| Compound | Space group | Case | Functional | Remark | Nuclear quadrupole coupling constant of ¹⁷O [MHz] | Quadrupole asymmetry parameter |
|---|---|---|---|---|---|---|
| HfO₂ | Pca2₁ | Mg–Mg complex (Mg_Hf–Mg_Hf), charge -1, spin 1/2, about C1 symmetry, nucleus: O with 1 O at 1.33 Å, 1 Mg at 2.06 Å and 1 Hf at 2.30 Å, with the most spin | HSE06 | this charge is never the stable one; the electron may be partly the host's own; the sign means little, as η is near 1 | 13.8 | 0.96 |